Computed values

Compound, Symmetry, System, experiment, Theory, Remark, Result
TiP-type HfAs, P63/mmc, +3% biaxial strain in the (0001) plane, -, mBEEF, -, DOS within ~0.2 eV of EF 0.333 states/eV per atom
Hf3Ru4Sb, R-3m, -, -, vdW-DF, -, DOS within ~0.2 eV of EF 0.835 states/eV per atom
ZnPd3 intermetallic, P63/mmc, -, -, r²SCAN+rVV10, -, DOS within ~0.2 eV of EF 0.959 states/eV per atom
FePt2Ni intermetallic, P4/mmm, "+2.25% shear, axes [110] and [001]", -, HSE06, -, DOS within ~0.2 eV of EF 0.267 states/eV per atom; spin polarization P close to the Fermi level -39.50 %; largest on-site spin moment 3.735 Bohr magnetons
L21 MnCo2Si, -, under biaxial strain of +0.8% in the (001) plane, "unstrained MnCo2Si (L21, Fm-3m): ordered moment 3.6 μB (for Mn)", PBEsol, -, DOS within ~0.2 eV of EF 0.306 states/eV per atom; Fermi-surface average of vF 5.099 10⁵ m/s; spin polarization P close to the Fermi level 97.50 %; largest on-site spin moment 2.940 Bohr magnetons; E_strain 1.232 meV/atom; mean in-plane stress σ∥ (positive = tensile) 2.460 GPa
nickel gallium phosphide Ni5GaP, P4/mmm, -, -, HSE03, -, DOS within ~0.2 eV of EF 0.108 states/eV per atom
Nb4Ru5Al intermetallic, P4/mmm, in the Mo4Ru5Al lattice, -, vdW-DF-cx, -, DOS within ~0.2 eV of EF 1.049 states/eV per atom
Sr2Au6In intermetallic, Fm-3m, at a pressure of 1 GPa, -, SCAN, doubtful, DOS within ~0.2 eV of EF 0.219 states/eV per atom
Ta6FeAl2 intermetallic, P-62m, -, -, SOGGA, -, DOS within ~0.2 eV of EF 0.646 states/eV per atom
HfNb4CN4, R3m, -, -, SCAN+rVV10, -, DOS within ~0.2 eV of EF 0.382 states/eV per atom
YZn2In intermetallic, Cmcm, -, -, PBEsol, -, DOS within ~0.2 eV of EF 0.335 states/eV per atom
InB3N3P, Imm2, -, -, r²SCAN-L, -, DOS within ~0.2 eV of EF 0.280 states/eV per atom